Calculated properties

monoclinic AgCuRb2Se4Zn2 [C2/m, No. 12] by rSCAN (remark: doubtful: it includes the strain energy of another functional's geometry) → formation energy -0.81 eV per atom
Hg4SeTe3 [Pmm2] by DFT (r2SCAN) → formation energy -0.21 eV per atom
monoclinic Ag2HgS3SiTe [Cm, No. 8] by DFT (r2SCAN) → formation energy -0.35 eV per atom
tetragonal O8PSc2V [I-4m2, No. 119] by SCAN+rVV10 → formation energy -3.26 eV per atom
trigonal As2Ga3InP2 [P3m1, No. 156] by DFT-PBEsol → formation energy -0.28 eV per atom
stannite Ag2S4SiZn by DFT-PBEsol → formation energy -0.49 eV per atom
In2Al4P3Sb3 [P3m1] by r2SCAN+D3(BJ)-ATM+SOC (remark: doubtful: it includes the strain energy of another functional's geometry) → formation energy -0.33 eV per atom
rhombohedral Bi2HfO6Sr [R3, No. 146] by r2SCAN+D3(BJ) → formation energy -2.41 eV per atom